Calculated properties

orthorhombic BiHfTaO6 (space group Pna21), (010) slab by r2SCAN meta-GGA (remark: perhaps lowered by a distortion) -> surface energy 0.84 J m-2
trigonal ordered K0.5Li1.5S (space group P-3m1), (10-10) slab by r2SCAN meta-GGA (remark: perhaps lowered by a distortion) -> surface energy 0.49 J m-2
hexagonal NaRaP (space group P-62m), (30-31) slab by r2SCAN meta-GGA (remark: perhaps lowered by a distortion) -> surface energy 0.60 J m-2
tetragonal TaAs (space group I41md), (112) slab by r2SCAN meta-GGA -> surface energy 2.01 J m-2
Ni2Pd4CuAg (space group P4/mmm), (102) surface by r2SCAN meta-GGA -> surface energy 1.60 J m-2
tetragonal Ta5B2As (space group I4/mcm), (001) slab by r2SCAN meta-GGA -> surface energy 2.34 J m-2
tetragonal Co4Pd (space group I4/m), (121) slab by r²SCAN+rVV10 -> surface energy 2.32 J m-2
monoclinic FePd6Au (space group C2/m), (31-2) slab by r2SCAN meta-GGA -> surface energy 1.45 J m-2
antiperovskite Mn3PtN (space group Pm-3m), (100) slab by r2SCAN meta-GGA -> surface energy 1.56 J m-2
tetragonal Ti5Co5Sn2C3 (space group I4/mmm), (001) slab by r2SCAN meta-GGA -> surface energy 2.21 J m-2
trigonal HfTiMnNiSi2 (space group P31m), (2-1-11) slab by r²SCAN+rVV10 -> surface energy 2.54 J m-2
tetragonal PH4Br (space group P4/nmm), (211) slab by r²SCAN+rVV10 -> surface energy 0.28 J m-2